First-principles data

Crystal, Case, Method, Remark, Result
unsupported 8-cation-layer Hf0.5Zr0.5O2 (110) slab cleaved from the monoclinic P21/c phase, "alternating Hf and Zr planes, -3% biaxial strain, clean surfaces", LDA on r2SCAN+rVV10 geometries, not checked against measurements, "γ_surf (mean of both faces, relative to the equally strained crystal) 1.79 J m-2; total energy referenced to the zero-strain bulk monoclinic phase (space group P21/c) 534.5 meV per cation; bulk energy change from the unstrained monoclinic (P21/c) phase to the parent crystal at the slab's strain 31.7 meV per cation; size of the vacuum-level shift from one face to the other 0.04 eV"
unsupported 4-cation-layer ZrO2 (211) slab cleaved from the antipolar Pbca phase, "Miller indices referred to a 10.1 × 5.3 × 5.1 Å cell, clean surface", LDA on r2SCAN+rVV10 geometries, not checked against measurements, γ_surf (mean of both faces) 1.44 J m-2; E_rel (reference: bulk monoclinic P21/c) 536.5 meV per cation; energy of the parent bulk crystal relative to the bulk monoclinic (P21/c) phase 26.4 meV per cation; size of the vacuum-level shift from one face to the other 0.00 eV